Computed values

Zr2AlC(11-20) surface (R-3m), 9.9-Å-thick slab
functional: DFT-PBEsol
workfunction: 3.11 eV